[HSE06] Ir3Co4 (Imm2) (remark: not the ground state): density of states within about 0.2 eV of the Fermi level = 0.499 states/eV per atom, spin polarisation near the Fermi level = -14.45 %, largest spin moment on one atom = 2.244 μB
[v2-sregTM] cubic MnIrCuZn (F-43m) (remark: not the ground state): density of states within about 0.2 eV of the Fermi level = 0.477 states/eV per atom, mean Fermi velocity = 5.188 10⁵ m/s, spin polarisation near the Fermi level = -12.47 %, largest spin moment on one atom = 3.463 μB
[OFR2] A15 Zr3Au, -1.5% (111) biaxial strain: density of states within about 0.2 eV of the Fermi level = 1.030 states/eV per atom
[PBEsol] AgCuIn4 (C2/m) (remark: doubtful: it relaxed to a cell whose proportions differ from the given one's by over 8%): density of states within about 0.2 eV of the Fermi level = 0.360 states/eV per atom
[WC] rhombohedral Hf (R-3m): density of states within about 0.2 eV of the Fermi level = 1.058 states/eV per atom, mean Fermi velocity = 3.629 10⁵ m/s
[PBEsol] hexagonal Ni2In (P63/mmc): density of states within about 0.2 eV of the Fermi level = 0.683 states/eV per atom
[r2SCAN+rVV10] PbHgSTe (I-4m2): density of states within about 0.2 eV of the Fermi level = 0.265 states/eV per atom
[MS2] Sc5Ag4Sn (P4/mmm): density of states within about 0.2 eV of the Fermi level = 0.793 states/eV per atom
[r2SCAN] cubic TiNi5 (F-43m): density of states within about 0.2 eV of the Fermi level = 1.038 states/eV per atom
[PBEsol] Sr2AgTl (P21/m), on the lattice of Sr2AgAl: density of states within about 0.2 eV of the Fermi level = 0.698 states/eV per atom
[PBEsol] orthorhombic Ag7In (Fmmm), in the Ag7Al lattice: density of states within about 0.2 eV of the Fermi level = 0.274 states/eV per atom
[LDA] cubic Fe6PtPd (Fm-3m), under uniaxial strain of +1.5% in the [001] direction: density of states within about 0.2 eV of the Fermi level = 1.545 states/eV per atom, spin polarisation near the Fermi level = -10.46 %, largest spin moment on one atom = 2.456 μB